r2SCAN+rVV10 predicts that the reaction 1/2 Cl2(g) → Cl(surface) on Mo(110), with half a layer of O in threefold hollows (2×1), after adsorbing 3.6 Cl per nm² (1.12 nm² cell) (remark: this method missed its lab check; a rebuilt layer, which a real surface needn't reach) has a cumulative average reaction energy up to this coverage, starting from zero of -2.68 eV. RPBE//r2SCAN+rVV10 predicts that the reaction HF(g) → F(surface) + 1/2 H2(g) on F adsorbed on clean Cu(111), coverage 9.1 nm⁻² (surface area of 0.66 nm² per cell) (remark: r2SCAN+rVV10 missed its lab check) has a cumulative average reaction energy up to this coverage, starting from zero of 0.35 eV. rev-vdW-DF2//r2SCAN+rVV10 predicts that the reaction S(g) → S(surface) on S adsorbed on clean Al(111), coverage 3.6 nm⁻² (surface area of 0.83 nm² per cell) (remark: r2SCAN+rVV10 missed its lab check) has a cumulative average reaction energy up to this coverage, starting from zero of -5.06 eV. HSE06//r2SCAN+rVV10 predicts that the reaction O(surface) + F2(g) → 2 F(surface) + 1/2 O2(g) on surface obtained from fluorinated wurtzite ZnO(0001) (bridging F density 5.6 nm⁻²) by substituting 2 F per O at a density of 1.8 O nm⁻² (surface area of 1.08 nm² per cell) (remark: not checked against measurements; a rebuilt layer, which a real surface needn't reach; the polar slab has an unscreened field) has a cumulative average reaction energy up to this coverage, starting from zero of -4.81 eV. RPBE//r2SCAN+rVV10 gives the reaction HCl(g) → HCl(surface, split or whole) on initially clean Si(100)-p(2×2) with buckled dimers after adsorption of 3.4 HCl molecules per nm² (surface area of 1.18 nm² per cell) (remark: r2SCAN+rVV10 missed its lab check on metals) a cumulative average reaction energy up to this coverage, starting from zero of -2.38 eV and an average reaction energy from 1.7 per nm² to this coverage of -2.41 eV. r2SCAN+rVV10 gives the reaction NH2(surface) + 1/2 Cl2(g) → Cl(surface) + 1/2 N2(g) + H2(g) on β-Si3N4(0001) with 6.0 NH2 and 6.0 NH per nm², in which Cl has replaced 2.0 NH2 per nm² (surface area of 1.50 nm² per cell) (remark: not checked against measurements) a cumulative average reaction energy up to this coverage, starting from zero of -0.45 eV. RPBE//r2SCAN+rVV10 gives the reaction O(surface) + 2 HF(g) → 2 F(surface) + H2O(g) on HfO2 (amorphous, initially bare) after 2-for-1 substitution of F for O at 2.5 O sites per square nanometer (surface area of 1.20 nm² per cell) (remark: not checked against measurements; a rebuilt layer, which a real surface needn't reach; one patch of a glass that a learned potential made) a cumulative average reaction energy up to this coverage, starting from zero of -1.97 eV and an average reaction energy from 0.8 per nm² to this coverage of -1.76 eV. HSE06//r2SCAN+rVV10 gives the reaction O(surface) + F2(g) → 2 F(surface) + 1/2 O2(g) on siloxane-bridged (0001) surface of α-quartz SiO2, initially bare, after substitution of 2 F for each of 7.0 O atoms per nm² (surface area of 1.44 nm² per cell) (remark: not checked against measurements; a rebuilt layer, which a real surface needn't reach) a cumulative average reaction energy up to this coverage, starting from zero of -4.43 eV. r2SCAN+rVV10 predicts that the reaction HF(g) → HF(surface, split or whole) on HF-adsorbed β-Ga2O3(010) (rearranged, initially clean, 0.7 molecules/nm²) (surface area of 1.37 nm² per cell) (remark: not checked against measurements; a rebuilt layer, which a real surface needn't reach) has a cumulative average reaction energy up to this coverage, starting from zero of -2.55 eV. RPBE//r2SCAN+rVV10 predicts that the reaction Cl(g) → Cl(surface) on initially bare W(110), after adsorbing 3.5 Cl per nm² (0.85 nm² cell) (remark: r2SCAN+rVV10 missed its lab check) has a cumulative average reaction energy up to this coverage, starting from zero of -3.64 eV. rev-vdW-DF2//r2SCAN+rVV10 predicts that the reaction O(surface) + 2 HF(g) → 2 F(surface) + H2O(g) on initially clean anatase TiO2(101) after substitution of 0.9 O atoms per nm², each by 2 F (surface area of 1.16 nm² per cell) (remark: not checked against measurements) has a cumulative average reaction energy up to this coverage, starting from zero of -1.30 eV. r2SCAN+rVV10 predicts that the reaction HF(g) → F(surface) + 1/2 H2(g) on NiAl (110) surface, bare before adsorption, with 17.3 × 10¹⁴ F atoms/cm² adsorbed (surface area of 0.92 nm² per cell) (remark: this method missed its lab check; a rebuilt layer, which a real surface needn't reach) has a cumulative average reaction energy up to this coverage, starting from zero of -1.65 eV. r2SCAN+rVV10 gives the reaction OH(surface) + HF(g) → F(surface) + H2O(g) on AlN(10-10), with one OH on each top Al and one H on each top N, after replacing 1.1 OH per nm² by F (surface area of 0.93 nm² per cell) (remark: not checked against measurements; the starting surface has a lower form) a cumulative average reaction energy up to this coverage, starting from zero of -0.44 eV. RPBE//r2SCAN+rVV10 predicts that the reaction NH3(g) → N(surface) + 3/2 H2(g) on N adsorbed on clean Ru(0001), coverage 7.9 nm⁻² (surface area of 0.76 nm² per cell) (remark: r2SCAN+rVV10 missed its lab check) has a cumulative average reaction energy up to this coverage, starting from zero of 0.59 eV. rev-vdW-DF2//r2SCAN+rVV10 gives the reaction 1/2 Cl2(g) → Cl(surface) on Cl adsorbed on clean Ag(100), coverage 0.8 nm⁻² (surface area of 1.33 nm² per cell) (remark: r2SCAN+rVV10 missed its lab check) a cumulative average reaction energy up to this coverage, starting from zero of -1.78 eV. rev-vdW-DF2//r2SCAN+rVV10 predicts that the reaction F(g) → F(surface) on TiN(111), with a full layer of O in the places of the next N, after adsorbing 3.2 F per nm² (surface area of 0.93 nm² per cell) (remark: not checked against measurements; a rebuilt layer, which a real surface needn't reach) has a cumulative average reaction energy up to this coverage, starting from zero of -5.10 eV. (RPA+rSE)@PBEsol//r2SCAN+rVV10 gives the reaction O(surface) + 2 HF(g) → 2 F(surface) + H2O(g) on Al2O3 (amorphous, initially bare) after 2-for-1 substitution of F for O at 0.9 O sites per square nanometer (surface area of 1.11 nm² per cell) (remark: not checked against measurements; a rebuilt layer, which a real surface needn't reach; one patch of a glass that a learned potential made; the slab may be too thin) a cumulative average reaction energy up to this coverage, starting from zero of -3.15 eV. r2SCAN+rVV10 gives the reaction HF(g) → F(surface) + 1/2 H2(g) on F-adsorbed Ge(100) (θ = 12.5 F/nm², clean starting surface: p(2×2), buckled dimers) (surface area of 1.28 nm² per cell) (remark: this method missed its lab check on metals; a rebuilt layer, which a real surface needn't reach) a cumulative average reaction energy up to this coverage, starting from zero of -0.79 eV. r2SCAN+rVV10 predicts that the reaction HF(g) → HF(surface, split or whole) on surface formed by adsorbing 4.4 HF per nm² on hydroxylated MgO(111) with 13.1 bridging OH groups per nm² (surface area of 0.92 nm² per cell) (remark: not checked against measurements; a rebuilt layer, which a real surface needn't reach) has a cumulative average reaction energy up to this coverage, starting from zero of -1.56 eV and an average reaction energy from 2.2 per nm² to this coverage of -1.58 eV. r2SCAN+rVV10 predicts that the reaction S(surface) + HF(g) + 1/2 H2(g) → F(surface) + H2S(g) on single-layer MoS2 after substitution of 1.4 S/nm² by F (surface area of 1.40 nm² per cell) (remark: not checked against measurements) has a cumulative average reaction energy up to this coverage, starting from zero of 2.04 eV. r2SCAN+rVV10 predicts that the reaction O(surface) + F2(g) → 2 F(surface) + 1/2 O2(g) on rearranged fluorinated monoclinic ZrO2(-111) with surface F, after 2-for-1 replacement of oxygen by fluorine (0.8 O replaced per nm²) (surface area of 1.33 nm² per cell) (remark: not checked against measurements; a rebuilt layer, which a real surface needn't reach) has a cumulative average reaction energy up to this coverage, starting from zero of -4.46 eV. r2SCAN+rVV10 predicts that the reaction HF(g) → HF(surface, split or whole) on HF-modified α-MoO3(010) (7.0 molecules/nm² adsorbed on the bare surface) (surface area of 1.29 nm² per cell) (remark: not checked against measurements; a rebuilt layer, which a real surface needn't reach; the slab may be too thin) has a cumulative average reaction energy up to this coverage, starting from zero of -0.58 eV and an average reaction energy from 5.4 per nm² to this coverage of -0.72 eV. HSE06//r2SCAN+rVV10 gives the reaction O(surface) + 2 HCl(g) → 2 Cl(surface) + H2O(g) on initially bare bixbyite In2O3(111), after replacing 0.6 O per nm² by 2 Cl each (1.78 nm² cell) (remark: not checked against measurements) a cumulative average reaction energy up to this coverage, starting from zero of -2.92 eV. rev-vdW-DF2//r2SCAN+rVV10 gives the reaction H(surface) + HCl(g) → Cl(surface) + H2(g) on Si0.5Ge0.5(100)(2×1) with one H per dimer atom, after H-to-Cl exchange of 1.6 H/nm² (surface area of 1.23 nm² per cell) (remark: r2SCAN+rVV10 missed its lab check on metals; one random arrangement of the alloy) a cumulative average reaction energy up to this coverage, starting from zero of -0.86 eV and an average reaction energy from 0.8 per nm² to this coverage of -0.85 eV. r2SCAN+rVV10 gives the reaction 1/2 N2(g) → N(surface) on RuAl (110) surface, bare before adsorption, with 4.0 × 10¹⁴ N atoms/cm² adsorbed (surface area of 1.00 nm² per cell) (remark: this method missed its lab check; r2SCAN+rVV10's magnetism here may be an artefact) a cumulative average reaction energy up to this coverage, starting from zero of -0.92 eV and an average reaction energy from 1.0 per nm² to this coverage of -0.89 eV.